DFT results

We ran r2SCAN on PtTe (space group P6$_{3}$/mmc) (remark: doubtful) and found that its density of states within about 0.2 eV of the Fermi energy is 0.581 states/eV per atom and its average Fermi velocity is 5.901 10⁵ m/s.

We ran PBEsol on CuAlGeSe4 (space group I-4) (-2% biaxial strain in the (100) plane) and found that its orientationally averaged effective hole mass (harmonic average) is 0.261 mₑ, its E$_{strain}$ is 4.158 meV per atom and its average in-plane stress (tensile positive) is -1.472 GPa.